First-principles data

HSE06 on r2SCAN geometries run on a-In–Ga–Zn–O with cation ratio In:Ga:Zn = 10:1:1, H atom (neighbours Ga at 1.64 Å (which has 3 O), Zn at 1.87 Å (4 O); nearest O at 2.70 and 2.71 Å) at an O vacancy holding two H (charge +2; as one H on metal and a hydroxyl; the missing O was bonded to 2 Ga and 1 Zn; nearest metals Ga at 1.8 Å, Zn at 1.9 Å, Ga at 2.8 Å, Ga at 3.2 Å and In at 3.5 Å) (remark: such values missed their lab check, which had only other elements; a learned potential made the glass) finished: NQCC C_Q for ²H = 0.066 MHz, η (EFG) = 0.23